DFT results

| formula | space group | system | method | remark | result |
|---|---|---|---|---|---|
| ZnHf4GeC2 | #187 | same cell size and shape as Hf4AuGeC2 | DFT-HSE06 | - | calculated band gap 0.00 eV |
| Ga4NP2As | #6 | - | DFT (LDA) | doubtful: it includes the strain energy of another functional's geometry | ΔEf -0.32 eV per atom |